First-principles data

vapor-phase ligand metathesis of AlF₃ with SnCl₄ giving AlClF₂ and SnCl₃F
functional: collision-limit rate theory on r2SCAN-D4//ωB97X-D3(BJ)
remark: not checked against measurements; no saddle was found, and the real rate may be far lower
base-10 logarithm of an upper limit to the limiting high-pressure rate constant k_∞ in cm³ molecule⁻¹ s⁻¹ at 100 °C: -15.3
base-10 logarithm of an upper limit to the limiting high-pressure rate constant k_∞ in cm³ molecule⁻¹ s⁻¹ at 200 °C: -13.8
base-10 logarithm of an upper limit to the limiting high-pressure rate constant k_∞ in cm³ molecule⁻¹ s⁻¹ at 300 °C: -12.8
base-10 logarithm of an upper limit to the limiting high-pressure rate constant k_∞ in cm³ molecule⁻¹ s⁻¹ at 400 °C: -12.0

gas-phase formation of In(NH₂)₂F and HF from In(NH₂)F₂ and NH₃ by protonolysis
functional: collision-limit rate theory on ωB97M-V//ωB97X-D3(BJ)
remark: this method missed its lab check on rates; no saddle was found, and the real rate may be far lower; the pair may be trapped as a complex
base-10 logarithm of an upper limit to the limiting high-pressure rate constant k_∞ in cm³ molecule⁻¹ s⁻¹ at 100 °C: -15.4
base-10 logarithm of an upper limit to the limiting high-pressure rate constant k_∞ in cm³ molecule⁻¹ s⁻¹ at 200 °C: -14.1
base-10 logarithm of an upper limit to the limiting high-pressure rate constant k_∞ in cm³ molecule⁻¹ s⁻¹ at 300 °C: -13.2
base-10 logarithm of an upper limit to the limiting high-pressure rate constant k_∞ in cm³ molecule⁻¹ s⁻¹ at 400 °C: -12.6

vapor-phase ligand metathesis of TiH₂Cl₂ with BH₃ giving TiH₃Cl and BH₂Cl
functional: collision-limit rate theory on CCSD(T)//ωB97X-D3(BJ)
remark: not checked against measurements; no saddle was found, and the real rate may be far lower; the pair may be trapped as a complex
base-10 logarithm of an upper limit to the limiting high-pressure rate constant k_∞ in cm³ molecule⁻¹ s⁻¹ at 100 °C: -25.4
base-10 logarithm of an upper limit to the limiting high-pressure rate constant k_∞ in cm³ molecule⁻¹ s⁻¹ at 200 °C: -21.9
base-10 logarithm of an upper limit to the limiting high-pressure rate constant k_∞ in cm³ molecule⁻¹ s⁻¹ at 300 °C: -19.6
base-10 logarithm of an upper limit to the limiting high-pressure rate constant k_∞ in cm³ molecule⁻¹ s⁻¹ at 400 °C: -17.9

vapor-phase ligand metathesis of TiH₂I₂ with SiH₄ giving TiH₃I and SiH₃I
functional: collision-limit rate theory on PBE0-D3(BJ)//ωB97X-D3(BJ)
remark: not checked against measurements; no saddle was found, and the real rate may be far lower; the pair may lose H2 instead
base-10 logarithm of an upper limit to the limiting high-pressure rate constant k_∞ in cm³ molecule⁻¹ s⁻¹ at 100 °C: -25.9
base-10 logarithm of an upper limit to the limiting high-pressure rate constant k_∞ in cm³ molecule⁻¹ s⁻¹ at 200 °C: -22.2
base-10 logarithm of an upper limit to the limiting high-pressure rate constant k_∞ in cm³ molecule⁻¹ s⁻¹ at 300 °C: -19.8
base-10 logarithm of an upper limit to the limiting high-pressure rate constant k_∞ in cm³ molecule⁻¹ s⁻¹ at 400 °C: -18.0

gas-phase formation of Sc(NH₂)₃ and HBr from Sc(NH₂)₂Br and NH₃ by protonolysis
functional: collision-limit rate theory on PW6B95-D3(BJ)//ωB97X-D3(BJ)
remark: the same calculation in ωB97M-V missed its lab check on rates; no saddle was found, and the real rate may be far lower; the pair may be trapped as a complex
base-10 logarithm of an upper limit to the limiting high-pressure rate constant k_∞ in cm³ molecule⁻¹ s⁻¹ at 100 °C: -27.7
base-10 logarithm of an upper limit to the limiting high-pressure rate constant k_∞ in cm³ molecule⁻¹ s⁻¹ at 200 °C: -23.8
base-10 logarithm of an upper limit to the limiting high-pressure rate constant k_∞ in cm³ molecule⁻¹ s⁻¹ at 300 °C: -21.2
base-10 logarithm of an upper limit to the limiting high-pressure rate constant k_∞ in cm³ molecule⁻¹ s⁻¹ at 400 °C: -19.4

gas-phase protolysis Ir(acac)(cod) + (CH3)3CNH2 → Ir((CH3)3CNH)(cod) + Hacac, Hacac: acetylacetone (enol), acac: acetylacetonate, cod: 1,5-cyclooctadiene
functional: collision-limit rate theory on r2SCAN-D4//ωB97X-D3(BJ)
remark: the same calculation in ωB97M-V missed its lab check on rates; no saddle was found, and the real rate may be far lower
base-10 logarithm of an upper limit to the limiting high-pressure rate constant k_∞ in cm³ molecule⁻¹ s⁻¹ at 100 °C: -29.2
base-10 logarithm of an upper limit to the limiting high-pressure rate constant k_∞ in cm³ molecule⁻¹ s⁻¹ at 200 °C: -24.9
base-10 logarithm of an upper limit to the limiting high-pressure rate constant k_∞ in cm³ molecule⁻¹ s⁻¹ at 300 °C: -22.1
base-10 logarithm of an upper limit to the limiting high-pressure rate constant k_∞ in cm³ molecule⁻¹ s⁻¹ at 400 °C: -20.1

gas-phase formation of Rh(NH₂)₂Cl and HCl from Rh(NH₂)Cl₂ and NH₃ by protonolysis
functional: collision-limit rate theory on PW6B95-D3(BJ)//ωB97X-D3(BJ)
remark: the same calculation in ωB97M-V missed its lab check on rates; no saddle was found, and the real rate may be far lower; needs a change of spin, so may be far slower; the pair may be trapped as a complex; a second search found a slower path, over a saddle
log10 of the upper limit to the high-pressure rate constant (cm³ molecule⁻¹ s⁻¹) for the singlet pathway at 100 °C: -15.7
log10 of the upper limit to the high-pressure rate constant (cm³ molecule⁻¹ s⁻¹) for the singlet pathway at 200 °C: -14.5
log10 of the upper limit to the high-pressure rate constant (cm³ molecule⁻¹ s⁻¹) for the singlet pathway at 300 °C: -13.7
log10 of the upper limit to the high-pressure rate constant (cm³ molecule⁻¹ s⁻¹) for the singlet pathway at 400 °C: -13.1

gas-phase formation of Y(NH₂NH)Cl₂ and HCl from YCl₃ and N₂H₄ by protonolysis
functional: collision-limit rate theory on PW6B95-D3(BJ)//ωB97X-D3(BJ)
remark: the same calculation in ωB97M-V missed its lab check on rates; no saddle was found, and the real rate may be far lower; the pair may be trapped as a complex
base-10 logarithm of an upper limit to the limiting high-pressure rate constant k_∞ in cm³ molecule⁻¹ s⁻¹ at 100 °C: -16.6
base-10 logarithm of an upper limit to the limiting high-pressure rate constant k_∞ in cm³ molecule⁻¹ s⁻¹ at 200 °C: -15.1
base-10 logarithm of an upper limit to the limiting high-pressure rate constant k_∞ in cm³ molecule⁻¹ s⁻¹ at 300 °C: -14.1
base-10 logarithm of an upper limit to the limiting high-pressure rate constant k_∞ in cm³ molecule⁻¹ s⁻¹ at 400 °C: -13.4

vapor-phase ligand metathesis of MoHCl₃ with BH₃ giving MoH₂Cl₂ and BH₂Cl
functional: collision-limit rate theory on PBE0-D3(BJ)//ωB97X-D3(BJ)
remark: not checked against measurements; no saddle was found, and the real rate may be far lower
base-10 logarithm of an upper limit to the limiting high-pressure rate constant k_∞ in cm³ molecule⁻¹ s⁻¹ at 100 °C: -14.1
base-10 logarithm of an upper limit to the limiting high-pressure rate constant k_∞ in cm³ molecule⁻¹ s⁻¹ at 200 °C: -12.8
base-10 logarithm of an upper limit to the limiting high-pressure rate constant k_∞ in cm³ molecule⁻¹ s⁻¹ at 300 °C: -11.9
base-10 logarithm of an upper limit to the limiting high-pressure rate constant k_∞ in cm³ molecule⁻¹ s⁻¹ at 400 °C: -11.3

gas-phase formation of NiH₂ and HCl from NiHCl and H₂ by protonolysis
functional: collision-limit rate theory on PBE0-D3(BJ)//ωB97X-D3(BJ)
remark: the same calculation in ωB97M-V missed its lab check on rates; no saddle was found, and the real rate may be far lower; a ground state's spin is unsure; one step's saddle wasn't found in DFT
base-10 logarithm of an upper limit to the limiting high-pressure rate constant k_∞ in cm³ molecule⁻¹ s⁻¹ at 100 °C: -27.9
base-10 logarithm of an upper limit to the limiting high-pressure rate constant k_∞ in cm³ molecule⁻¹ s⁻¹ at 200 °C: -23.8
base-10 logarithm of an upper limit to the limiting high-pressure rate constant k_∞ in cm³ molecule⁻¹ s⁻¹ at 300 °C: -21.1
base-10 logarithm of an upper limit to the limiting high-pressure rate constant k_∞ in cm³ molecule⁻¹ s⁻¹ at 400 °C: -19.3

vapor-phase ligand metathesis of ZrCl₄ with In(CH₃)₃ giving Zr(CH₃)Cl₃ and In(CH₃)₂Cl
functional: collision-limit rate theory on CCSD(T)//ωB97X-D3(BJ)
remark: not checked against measurements; no saddle was found, and the real rate may be far lower
base-10 logarithm of an upper limit to the limiting high-pressure rate constant k_∞ in cm³ molecule⁻¹ s⁻¹ at 100 °C: -12.9
base-10 logarithm of an upper limit to the limiting high-pressure rate constant k_∞ in cm³ molecule⁻¹ s⁻¹ at 200 °C: -12.0
base-10 logarithm of an upper limit to the limiting high-pressure rate constant k_∞ in cm³ molecule⁻¹ s⁻¹ at 300 °C: -11.4
base-10 logarithm of an upper limit to the limiting high-pressure rate constant k_∞ in cm³ molecule⁻¹ s⁻¹ at 400 °C: -11.0

vapor-phase ligand metathesis of TaH₂F₃ with AlH₃ giving TaH₃F₂ and AlH₂F
functional: collision-limit rate theory on PBE0-D3(BJ)//ωB97X-D3(BJ)
remark: not checked against measurements; no saddle was found, and the real rate may be far lower; the pair may be trapped as a complex
base-10 logarithm of an upper limit to the limiting high-pressure rate constant k_∞ in cm³ molecule⁻¹ s⁻¹ at 100 °C: -9.4
base-10 logarithm of an upper limit to the limiting high-pressure rate constant k_∞ in cm³ molecule⁻¹ s⁻¹ at 200 °C: -9.3
base-10 logarithm of an upper limit to the limiting high-pressure rate constant k_∞ in cm³ molecule⁻¹ s⁻¹ at 300 °C: -9.3
base-10 logarithm of an upper limit to the limiting high-pressure rate constant k_∞ in cm³ molecule⁻¹ s⁻¹ at 400 °C: -9.2

gas-phase insertion ScCp2Cl + SiH2 → Sc(SiH2Cl)Cp2
functional: collision theory for hard spheres 5 Å across
remark: not checked against measurements; no saddle was found, and the real rate may be far lower; may be far slower at low pressure
base-10 logarithm of an upper limit to the limiting high-pressure rate constant k_∞ in cm³ molecule⁻¹ s⁻¹ at 100 °C: -9.4
base-10 logarithm of an upper limit to the limiting high-pressure rate constant k_∞ in cm³ molecule⁻¹ s⁻¹ at 200 °C: -9.3
base-10 logarithm of an upper limit to the limiting high-pressure rate constant k_∞ in cm³ molecule⁻¹ s⁻¹ at 300 °C: -9.3
base-10 logarithm of an upper limit to the limiting high-pressure rate constant k_∞ in cm³ molecule⁻¹ s⁻¹ at 400 °C: -9.2

the gas-phase protolysis Ni(tmeda)Cl2 + CH3CH(CH3)OH → Ni(CH3CH(CH3)O)(tmeda)Cl + HCl, tmeda: tetramethylethylenediamine
functional: collision-limit rate theory on PBE0-D3(BJ)//ωB97X-D3(BJ)
remark: the same calculation in ωB97M-V missed its lab check on rates; no saddle was found, and the real rate may be far lower
base-10 logarithm of an upper limit to the limiting high-pressure rate constant k_∞ in cm³ molecule⁻¹ s⁻¹ at 100 °C: -25.5
base-10 logarithm of an upper limit to the limiting high-pressure rate constant k_∞ in cm³ molecule⁻¹ s⁻¹ at 200 °C: -22.6
base-10 logarithm of an upper limit to the limiting high-pressure rate constant k_∞ in cm³ molecule⁻¹ s⁻¹ at 300 °C: -20.7
base-10 logarithm of an upper limit to the limiting high-pressure rate constant k_∞ in cm³ molecule⁻¹ s⁻¹ at 400 °C: -19.3

the gas-phase ligand exchange Zr(N(CH3)2)4 + Zn(C2H5)2 → Zr(N(CH3)2)3(C2H5) + Zn(N(CH3)2)(C2H5)
functional: collision-limit rate theory on PBE0-D3(BJ)//ωB97X-D3(BJ)
remark: not checked against measurements; no saddle was found, and the real rate may be far lower
base-10 logarithm of an upper limit to the limiting high-pressure rate constant k_∞ in cm³ molecule⁻¹ s⁻¹ at 100 °C: -19.0
base-10 logarithm of an upper limit to the limiting high-pressure rate constant k_∞ in cm³ molecule⁻¹ s⁻¹ at 200 °C: -16.8
base-10 logarithm of an upper limit to the limiting high-pressure rate constant k_∞ in cm³ molecule⁻¹ s⁻¹ at 300 °C: -15.3
base-10 logarithm of an upper limit to the limiting high-pressure rate constant k_∞ in cm³ molecule⁻¹ s⁻¹ at 400 °C: -14.3

vapor-phase ligand metathesis of WBr₅ with AlCl₃ giving WBr₄Cl and AlBrCl₂
functional: collision-limit rate theory on CCSD(T)//ωB97X-D3(BJ)
remark: not checked against measurements; no saddle was found, and the real rate may be far lower; strong spin-orbit coupling is left out
base-10 logarithm of an upper limit to the limiting high-pressure rate constant k_∞ in cm³ molecule⁻¹ s⁻¹ at 100 °C: -10.0
base-10 logarithm of an upper limit to the limiting high-pressure rate constant k_∞ in cm³ molecule⁻¹ s⁻¹ at 200 °C: -9.9
base-10 logarithm of an upper limit to the limiting high-pressure rate constant k_∞ in cm³ molecule⁻¹ s⁻¹ at 300 °C: -9.8
base-10 logarithm of an upper limit to the limiting high-pressure rate constant k_∞ in cm³ molecule⁻¹ s⁻¹ at 400 °C: -9.8